First-principles data

Calculations on the VRaSe$_3$ (021) surface (Cmc2$_1$, no. 36) with r2SCAN meta-GGA (remark: may be polar) yield a surface energy of 0.3 J/m².

Calculations on the CdHg$_2$Se$_2$S (310) surface (Cmc2$_1$, no. 36) with r2SCAN+rVV10 yield a surface energy of 0.3 J/m².